According to r²SCAN, TaFe2Pt8 (#12) has an electron occupation of the 5d subshell per tantalum atom of 3.8, an E_F-referenced center of mass of the occupied Ta 5d partial DOS of -3.79 eV, an electron occupation of the 3d subshell per iron atom of 6.4, an E_F-referenced center of mass of the occupied Fe 3d partial DOS of -3.87 eV, an electron occupation of the 5d subshell per platinum atom of 9.0 and an E_F-referenced center of mass of the occupied Pt 5d partial DOS of -3.66 eV. According to r²SCAN, YGe2 (Cmmm) has an electron occupation of the 4d subshell per yttrium atom of 2.2, an E_F-referenced center of mass of the occupied Y 4d partial DOS of -2.69 eV, an electron occupation of the 4s subshell per germanium atom of 1.4, an E_F-referenced center of mass of the occupied Ge 4s partial DOS of -8.68 eV, an electron occupation of the 4p subshell per germanium atom of 2.8 and an E_F-referenced center of mass of the occupied Ge 4p partial DOS of -3.27 eV. At the r²SCAN level, SrIrIn3 (#62) shows an electron occupation of the 5d subshell per iridium atom of 8.2, an E_F-referenced center of mass of the occupied Ir 5d partial DOS of -2.33 eV, an electron occupation of the 5s subshell per indium atom of 1.2, an E_F-referenced center of mass of the occupied In 5s partial DOS of -5.55 eV, an electron occupation of the 5p subshell per indium atom of 2.2 and an E_F-referenced center of mass of the occupied In 5p partial DOS of -2.83 eV. According to r²SCAN, BaNi2Sn2 (#12) has an electron occupation of the 5p subshell per tin atom of 3.1 and an E_F-referenced center of mass of the occupied Sn 5p partial DOS of -2.65 eV. At the r2SCAN+rVV10 level, Ba4AsN (#10) shows an electron occupation of the 5p subshell per barium atom of 6.0, an E_F-referenced center of mass of the occupied Ba 5p partial DOS of -14.13 eV, an electron occupation of the 4s subshell per arsenic atom of 1.8, an E_F-referenced center of mass of the occupied As 4s partial DOS of -9.73 eV, an electron occupation of the 4p subshell per arsenic atom of 4.8 and an E_F-referenced center of mass of the occupied As 4p partial DOS of -1.91 eV. According to r²SCAN, Eu6NpO12 (#148) has an electron occupation of the 5f subshell per neptunium atom of 3.6, a barycentre of the filled part of the Np 5f band referenced to the valence band edge E_v of -2.08 eV, an electron occupation of the 2p subshell per oxygen atom of 4.7 and a barycentre of the filled part of the O 2p band referenced to the valence band edge E_v of -2.63 eV. At the r²SCAN level, TiRhCuGa (F-43m) shows an electron occupation of the 4s subshell per gallium atom of 1.2, an E_F-referenced center of mass of the occupied Ga 4s partial DOS of -7.49 eV, an electron occupation of the 4p subshell per gallium atom of 2.7 and an E_F-referenced center of mass of the occupied Ga 4p partial DOS of -3.52 eV. According to r²SCAN, Zr2NiCu3Si4 (#115) has an electron occupation of the 3p subshell per silicon atom of 3.2 and an E_F-referenced center of mass of the occupied Si 3p partial DOS of -4.38 eV. At the r²SCAN level, VFe3Ni12 (P4/mmm) shows an electron occupation of the 3d subshell per vanadium atom of 4.0, an E_F-referenced center of mass of the occupied V 3d partial DOS of -2.84 eV, an electron occupation of the 3d subshell per iron atom of 6.5, an E_F-referenced center of mass of the occupied Fe 3d partial DOS of -3.88 eV, an electron occupation of the 3d subshell per nickel atom of 8.8 and an E_F-referenced center of mass of the occupied Ni 3d partial DOS of -2.47 eV. According to r²SCAN, Ti2Ni3Sn2 (#160) has an electron occupation of the 3d subshell per titanium atom of 2.9, an E_F-referenced center of mass of the occupied Ti 3d partial DOS of -2.21 eV, an electron occupation of the 3d subshell per nickel atom of 8.9, an E_F-referenced center of mass of the occupied Ni 3d partial DOS of -2.31 eV, an electron occupation of the 5s subshell per tin atom of 1.4 and an E_F-referenced center of mass of the occupied Sn 5s partial DOS of -8.57 eV. At the r2SCAN+U level, Pu(TeO3)2 (P21/c) shows an electron occupation of the 5p subshell per tellurium atom of 1.9, a barycentre of the filled part of the Te 5p band referenced to the valence band edge E_v of -4.18 eV, an electron occupation of the 2p subshell per oxygen atom of 4.9 and a barycentre of the filled part of the O 2p band referenced to the valence band edge E_v of -2.64 eV. According to r²SCAN, Ba2RhPdGa6 (#166) has an electron occupation of the 4s subshell per gallium atom of 1.2, an E_F-referenced center of mass of the occupied Ga 4s partial DOS of -6.42 eV, an electron occupation of the 4p subshell per gallium atom of 2.3 and an E_F-referenced center of mass of the occupied Ga 4p partial DOS of -3.01 eV. At the r²SCAN level, Y3Mg2Pd3In (Amm2) shows an electron occupation of the 4d subshell per yttrium atom of 2.1, an E_F-referenced center of mass of the occupied Y 4d partial DOS of -2.08 eV, an electron occupation of the 4d subshell per palladium atom of 9.4, an E_F-referenced center of mass of the occupied Pd 4d partial DOS of -3.40 eV, an electron occupation of the 5s subshell per indium atom of 1.2 and an E_F-referenced center of mass of the occupied In 5s partial DOS of -5.90 eV. At the r²SCAN level, RuPdGa2 (Fm-3m) shows an electron occupation of the 4d subshell per ruthenium atom of 7.6, an E_F-referenced center of mass of the occupied Ru 4d partial DOS of -2.52 eV, an electron occupation of the 4d subshell per palladium atom of 9.2, an E_F-referenced center of mass of the occupied Pd 4d partial DOS of -4.34 eV, an electron occupation of the 4s subshell per gallium atom of 1.0 and an E_F-referenced center of mass of the occupied Ga 4s partial DOS of -8.09 eV. According to r²SCAN, Ti4Ta2Nb2W (P-1) has an electron occupation of the 5d subshell per tungsten atom of 5.2 and an E_F-referenced center of mass of the occupied W 5d partial DOS of -1.83 eV. At the r²SCAN level, Ti5Fe4Sb4 (#160) shows an electron occupation of the 5p subshell per antimony atom of 3.8 and an E_F-referenced center of mass of the occupied Sb 5p partial DOS of -4.09 eV. According to r²SCAN, FeAuZn6 (#123) has an electron occupation of the 3d subshell per iron atom of 7.0, an E_F-referenced center of mass of the occupied Fe 3d partial DOS of -2.63 eV, an electron occupation of the 5d subshell per gold atom of 9.8, an E_F-referenced center of mass of the occupied Au 5d partial DOS of -5.66 eV, an electron occupation of the 3d subshell per zinc atom of 10 and an E_F-referenced center of mass of the occupied Zn 3d partial DOS of -7.99 eV. According to r²SCAN, Sr6Ag3Fe5O10Se4 (C222) has an electron occupation of the 4d subshell per silver atom of 9.8, an E_F-referenced center of mass of the occupied Ag 4d partial DOS of -5.21 eV, an electron occupation of the 3d subshell per iron atom of 6.0, an E_F-referenced center of mass of the occupied Fe 3d partial DOS of -5.03 eV, an electron occupation of the 2p subshell per oxygen atom of 5.2 and an E_F-referenced center of mass of the occupied O 2p partial DOS of -4.70 eV. At the r²SCAN level, Zr2RuIr3Si4 (#115) shows an electron occupation of the 3p subshell per silicon atom of 2.8 and an E_F-referenced center of mass of the occupied Si 3p partial DOS of -4.45 eV. According to r²SCAN, Ba2Rh2Sn (#15) has an electron occupation of the 5p subshell per tin atom of 3.1 and an E_F-referenced center of mass of the occupied Sn 5p partial DOS of -2.45 eV. At the r2SCAN+rVV10 level, AgCuGe2Te4 (#42) shows an electron occupation of the 4d subshell per silver atom of 9.9, an E_F-referenced center of mass of the occupied Ag 4d partial DOS of -4.26 eV, an electron occupation of the 3d subshell per copper atom of 9.8, an E_F-referenced center of mass of the occupied Cu 3d partial DOS of -2.45 eV, an electron occupation of the 4s subshell per germanium atom of 1.6 and an E_F-referenced center of mass of the occupied Ge 4s partial DOS of -8.60 eV. According to r²SCAN, Hf2TiIrAu2Al3 (#38) has an electron occupation of the 5d subshell per gold atom of 9.4, an E_F-referenced center of mass of the occupied Au 5d partial DOS of -5.81 eV, an electron occupation of the 3p subshell per aluminum atom of 2.5 and an E_F-referenced center of mass of the occupied Al 3p partial DOS of -3.50 eV. According to r²SCAN, La4FeOS6 (Cm) has an electron occupation of the 5d subshell per lanthanum atom of 1.5, a barycentre of the filled part of the La 5d band referenced to the valence band edge E_v of -3.33 eV, an electron occupation of the 4f subshell per lanthanum atom of 0.2, a barycentre of the filled part of the La 4f band referenced to the valence band edge E_v of -2.41 eV, an electron occupation of the 3d subshell per iron atom of 6.4 and a barycentre of the filled part of the Fe 3d band referenced to the valence band edge E_v of -3.53 eV. At the r²SCAN level, La2CuAg (Amm2) shows an electron occupation of the 4d subshell per silver atom of 9.7 and an E_F-referenced center of mass of the occupied Ag 4d partial DOS of -5.47 eV. At the r²SCAN level, Mg4Sb2O9 (P-1) shows an electron occupation of the 5s subshell per antimony atom of 0.7, a barycentre of the filled part of the Sb 5s band referenced to the valence band edge E_v of -7.75 eV, an electron occupation of the 5p subshell per antimony atom of 1.1, a barycentre of the filled part of the Sb 5p band referenced to the valence band edge E_v of -4.45 eV, an electron occupation of the 2p subshell per oxygen atom of 5.2 and a barycentre of the filled part of the O 2p band referenced to the valence band edge E_v of -2.18 eV. At the r²SCAN level, KTP-type KGa(PO4)F shows an electron occupation of the 3p subshell per phosphorus atom of 1.1, a barycentre of the filled part of the P 3p band referenced to the valence band edge E_v of -4.71 eV, an electron occupation of the 2p subshell per oxygen atom of 5.0, a barycentre of the filled part of the O 2p band referenced to the valence band edge E_v of -2.40 eV, an electron occupation of the 2p subshell per fluorine atom of 5.6 and a barycentre of the filled part of the F 2p band referenced to the valence band edge E_v of -3.76 eV. According to r²SCAN, YAgGa3 (#107) has an electron occupation of the 4p subshell per gallium atom of 2.3 and an E_F-referenced center of mass of the occupied Ga 4p partial DOS of -3.70 eV. According to r²SCAN, B2 FeCo (Pm-3m) has an electron occupation of the 3d subshell per iron atom of 6.6, an E_F-referenced center of mass of the occupied Fe 3d partial DOS of -3.59 eV, an electron occupation of the 3d subshell per cobalt atom of 7.8 and an E_F-referenced center of mass of the occupied Co 3d partial DOS of -3.01 eV. According to r²SCAN, In3Ga (#225) has an electron occupation of the 4p subshell per gallium atom of 1.7 and an E_F-referenced center of mass of the occupied Ga 4p partial DOS of -3.45 eV. At the r²SCAN level, BiPdSbO6 (P-31c) shows an electron occupation of the 5s subshell per antimony atom of 0.7, a barycentre of the filled part of the Sb 5s band referenced to the valence band edge E_v of -8.02 eV, an electron occupation of the 5p subshell per antimony atom of 1.0, a barycentre of the filled part of the Sb 5p band referenced to the valence band edge E_v of -4.99 eV, an electron occupation of the 2p subshell per oxygen atom of 5.0 and a barycentre of the filled part of the O 2p band referenced to the valence band edge E_v of -3.09 eV. According to r²SCAN, Ag3Zn2Al (Cmmm) has an electron occupation of the 4d subshell per silver atom of 9.8, an E_F-referenced center of mass of the occupied Ag 4d partial DOS of -5.77 eV, an electron occupation of the 3d subshell per zinc atom of 10, an E_F-referenced center of mass of the occupied Zn 3d partial DOS of -8.01 eV, an electron occupation of the 3p subshell per aluminum atom of 2.9 and an E_F-referenced center of mass of the occupied Al 3p partial DOS of -3.92 eV. According to r2SCAN+rVV10, CsAgHfS3 (P21/m) has an electron occupation of the 5p subshell per cesium atom of 6.0, a barycentre of the filled part of the Cs 5p band referenced to the valence band edge E_v of -8.48 eV, an electron occupation of the 4d subshell per silver atom of 9.7, a barycentre of the filled part of the Ag 4d band referenced to the valence band edge E_v of -4.06 eV, an electron occupation of the 5d subshell per hafnium atom of 2.6 and an electron occupation of the 3p subshell per sulfur atom of 4.8.